Calculated properties

- GeRu<sub>2</sub>Zr in P4/mmm, no. 123: PET-OMAD-S (machine-learned potential) shear modulus (Hill average) 99.28 GPa, Young's modulus (Hill average) 257.1 GPa, elastic constant C11 321.6 GPa, elastic constant C12 154.6 GPa, elastic constant C13 147.3 GPa, elastic constant C33 337.1 GPa
- Lu<sub>2</sub>MgO<sub>6</sub>Si in R-3, no. 148: r²SCAN+D3(BJ) volume 10.0 Å³/atom
- LaPdSi in P-6m2, no. 187: r²SCAN density of states within about 0.2 eV of the Fermi level 0.673 states/eV per atom, mean Fermi velocity 4.209 10⁵ m/s, Drude plasma energy (mean over directions) 4.378 eV, Drude plasma energy (in the basal plane) 5.114 eV, Drude plasma energy (along c) 2.281 eV, resistivity times mean free path, ρλ (mean over directions) 14.42 10⁻¹⁶ Ω m²
- MgCdZn2Te4 in I-42m: PBEsol lowest optical phonon at the zone centre (negative if imaginary) 45.07 cm⁻¹